Simulation summary

formula	space group	case	functional	result
periclase (magnesium oxide)	-	silver substitutional on magnesium (AgMg), charge +2, spin 1/2, about D4h symmetry	r2SCAN on HSE06 geometries	total spin population on the Ag atoms 0.32 electrons; total spin population on the Mg atoms 0.01 electrons; total spin population on the O atoms 0.67 electrons
2H-aluminum nitride	-	silver substitutional on aluminum (AgAl), S = 3/2 center, net charge +1, symmetry ~C3v	DFT-HSE06	total spin population on the Ag atoms 0.56 electrons; total spin population on the Al atoms 0.04 electrons; total spin population on the N atoms 2.40 electrons
β-silicon nitride	No. 176	silver substitutional on silicon (AgSi), -2 charge state, S = 1/2, symmetry close to Cs	PBEsol on HSE06 geometries	total spin population on the Ag atoms 0.37 electrons; total spin population on the N atoms 0.58 electrons; total spin population on the Si atoms 0.05 electrons
wurtzite zinc oxide	No. 186	nitrogen-silver pair (NO–AgZn), +3 charge state, S = 1/2, symmetry close to Cs	DD-PBE0 on HSE06 geometries	total spin population on the Ag atoms -0.10 electrons; total spin population on the N atoms 0.80 electrons; total spin population on the O atoms 0.27 electrons; total spin population on the Zn atoms 0.02 electrons